Calculated properties

crystal & space group & case & functional & remark & result \\
\hline
Rh₃P₂ & P4̄m2 & relaxed using the r2SCAN functional & r2SCAN+SOC & the lattice has imaginary phonons at 295 K in one or more functionals & product ρλ of resistivity and mean free path (constant mean free path, along a) 16.6 ×10⁻¹⁶ Ω m²; product ρλ of resistivity and mean free path (constant mean free path, along c) 13.7 ×10⁻¹⁶ Ω m²; product ρλ of resistivity and mean free path (constant mean free path, from the conductivity's mean over directions) 15.5 ×10⁻¹⁶ Ω m² \\
amorphous InGaZnO₄ quenched at 3 K/ps & - & O atom (bonded to 1 In, 2 Ga and 1 Zn; 3.75 Å from the defect) at interstitial H (charge -1; as a hydroxyl; nearest metals In at 2.3 Å, Ga at 2.5 Å, In at 2.5 Å, Ga at 2.8 Å and Zn at 3.0 Å) & r²SCAN & such values missed their lab check; a learned potential made the glass; metals trap two of the electrons, and in HSE06 such forms are almost never as stable as charge +1 & quadrupole coupling C_Q of ¹⁷O 4.66 MHz; field-gradient asymmetry η 0.86 \\
clean copper (100) surface & - & ordered monolayer of the phosphonic acid C6H7O3P (R-PO(OH)2 → RPO3H* + ½ H2, R = phenyl), areal density 3.94 nm⁻², 2-molecule supercell & BEEF-vdW on rev-vdW-DF2 geometries & this kind of calculation missed its lab check; such changes were mostly too negative & change in work function on coating -1.60 eV \\
gaseous BH2N(C(CH3)(NCH(CH3)2))(CH(CH3)2) & - & p = 10 Pa, p(N₂) = 100 Pa & unimolecular rate theory on ωB97M-V//PBE0-D3(BJ) & this method missed its lab check on main-group rates; faster routes may be missing & log10 of an upper bound on the total one-step unimolecular decomposition rate in s⁻¹ (100 °C) -14.6; log10 of an upper bound on the total one-step unimolecular decomposition rate in s⁻¹ (200 °C) -7.6; log10 of an upper bound on the total one-step unimolecular decomposition rate in s⁻¹ (300 °C) -3.0; log10 of an upper bound on the total one-step unimolecular decomposition rate in s⁻¹ (400 °C) 0.2; temperature at which an upper bound on the total one-step unimolecular decomposition rate reaches 0.01 s⁻¹ 330 °C \\